| formula | space group | system | theory | result |
|---|---|---|---|---|
| (110) tetragonal VPt₈ surface | I4/mmm | film 11.7 angstroms in thickness | HSE06 | mean density of states in a window of roughly ±0.2 eV centred on EF 0.778 states/eV per atom |
| (10-10) hexagonal Sc₃Ru₃Ge₂Si surface | P-62m | film 17.9 angstroms in thickness | HSE06 | mean density of states in a window of roughly ±0.2 eV centred on EF 0.207 states/eV per atom |
| hexagonal BaAgSi | P6₃/mmc | - | r²SCAN | mean density of states in a window of roughly ±0.2 eV centred on EF 0.760 states/eV per atom |
| orthorhombic SrAg₂InGa | Imm2 | - | PBEsol | mean density of states in a window of roughly ±0.2 eV centred on EF 0.507 states/eV per atom; GH 17.69 GPa; VRH-averaged elastic modulus E 48.28 GPa; Poisson's ratio (Hill) 0.364; longitudinal wave velocity of the polycrystalline aggregate 3.415 km s⁻¹; polycrystalline transverse sound velocity 1.578 km s⁻¹ |
| (10-10) trigonal La₃Pd₆Zn₂Al surface | P-3m1 | film 9.8 angstroms in thickness | WC | mean density of states in a window of roughly ±0.2 eV centred on EF 0.621 states/eV per atom |
| (110) tetragonal TaAu₄ surface | I4/mmm | film 8.2 angstroms in thickness | HSE06 | mean density of states in a window of roughly ±0.2 eV centred on EF 0.460 states/eV per atom |
| tetragonal Rh₂Zn | I4/mmm | - | r²SCAN | mean density of states in a window of roughly ±0.2 eV centred on EF 1.186 states/eV per atom; Fermi-surface average of vF 3.023 10⁵ m/s |
| rhombohedral Ti₂Cr₂C₃ | R-3m | - | PBEsol | mean density of states in a window of roughly ±0.2 eV centred on EF 0.742 states/eV per atom |
| (10-10) hexagonal Ti₆CoSe₂ surface | P-62m | film 5.9 angstroms in thickness | PBEsol | mean density of states in a window of roughly ±0.2 eV centred on EF 1.391 states/eV per atom |
| Ti₃Te | - | (111) slab, around 7 angstroms thick, outermost titanium swapped out for hafnium | PBEsol | mean density of states in a window of roughly ±0.2 eV centred on EF 1.016 states/eV per atom |
| MnCo | Pmma | (100) surface, 5.8 Å film | r²SCAN | mean density of states in a window of roughly ±0.2 eV centred on EF 0.626 states/eV per atom; DOS spin polarization near EF -48.52 %; largest local magnetic moment (spin contribution) 3.843 Bohr magnetons |
| Na2TcI6 | R-3 | sheet, 1 layer | rVV10 | mean density of states in a window of roughly ±0.2 eV centred on EF 1.527 states/eV per atom |
| (100) monoclinic CrRu₂ surface | C2/m | film 4.6 angstroms in thickness | PBEsol | mean density of states in a window of roughly ±0.2 eV centred on EF 1.237 states/eV per atom |
| trigonal VMoC | P3m1 | - | r²SCAN | mean density of states in a window of roughly ±0.2 eV centred on EF 0.473 states/eV per atom; Fermi-surface average of vF 4.856 10⁵ m/s |
| (10-10) hexagonal YNb₂B₆ surface | P6/mmm | film 9.4 angstroms in thickness | r²SCAN+SOC | mean density of states in a window of roughly ±0.2 eV centred on EF 0.335 states/eV per atom |
| (100) tetragonal CsNaSb surface | I4/mmm | film 10.9 angstroms in thickness | WC | mean density of states in a window of roughly ±0.2 eV centred on EF 0.707 states/eV per atom |
| (10-11) rhombohedral Mg₄Au₂Sn surface | R-3m | film 11.9 angstroms in thickness | MS-PBEl | mean density of states in a window of roughly ±0.2 eV centred on EF 0.348 states/eV per atom |
| Co2N | P-31m | - | WC | mean density of states in a window of roughly ±0.2 eV centred on EF 0.956 states/eV per atom |
| (100) tetragonal Hf₅NbIn₂ surface | I4/mmm | film 6.5 angstroms in thickness | PBEsol | mean density of states in a window of roughly ±0.2 eV centred on EF 1.125 states/eV per atom |
| (11-20) trigonal Pt₂Pd₇ surface | P-31m | film 7.1 angstroms in thickness | PBEsol | mean density of states in a window of roughly ±0.2 eV centred on EF 2.072 states/eV per atom |
| (110) orthorhombic BaPdZn₂ surface | Cmcm | film 11.8 angstroms in thickness | HSE06 | mean density of states in a window of roughly ±0.2 eV centred on EF 0.402 states/eV per atom |
| (100) tetragonal VMo₈ surface | I4/mmm | film 9.3 angstroms in thickness | AM05 | mean density of states in a window of roughly ±0.2 eV centred on EF 0.917 states/eV per atom |
| (10-11) monoclinic MgZr₂ surface | C2/m | film 5.5 angstroms in thickness | r²SCAN | mean density of states in a window of roughly ±0.2 eV centred on EF 0.864 states/eV per atom |
| (11-20) rhombohedral BaAuO₂ surface | R-3m | film 8.4 angstroms in thickness | BEEF-vdW | mean density of states in a window of roughly ±0.2 eV centred on EF 1.676 states/eV per atom |
| Ni₅GeAs₂ | - | (001) slab, approximately 11 Å thick, indexed in the unit cell of the ordered structure | r²SCAN | mean density of states in a window of roughly ±0.2 eV centred on EF 0.578 states/eV per atom |
| tetragonal SrNiAgGe | P4/nmm | - | r²SCAN | mean density of states in a window of roughly ±0.2 eV centred on EF 0.621 states/eV per atom |
| MnAuZn2 | I-4m2 | - | vdW-DF2 | mean density of states in a window of roughly ±0.2 eV centred on EF 0.375 states/eV per atom; Fermi-surface average of vF 6.909 10⁵ m/s; DOS spin polarization near EF -20.06 %; largest local magnetic moment (spin contribution) 3.595 Bohr magnetons |
| Au8Cu | I4/mmm | - | r²SCAN | mean density of states in a window of roughly ±0.2 eV centred on EF 0.256 states/eV per atom |
| (001) orthorhombic hafnium monoboride surface | Cmcm | film 6.4 angstroms in thickness | optB86b-vdW | mean density of states in a window of roughly ±0.2 eV centred on EF 0.578 states/eV per atom |
| (110) orthorhombic MoPt₂Ge₃ surface | Pmc2₁ | film 10.1 angstroms in thickness | WC | mean density of states in a window of roughly ±0.2 eV centred on EF 0.446 states/eV per atom |
| (111) cubic Sc₆Sn₂O surface | Fm-3m | film 20.5 angstroms in thickness | r²SCAN | mean density of states in a window of roughly ±0.2 eV centred on EF 1.233 states/eV per atom |
| Pt3Cu7 | C2/m | - | HSE06 | mean density of states in a window of roughly ±0.2 eV centred on EF 0.236 states/eV per atom |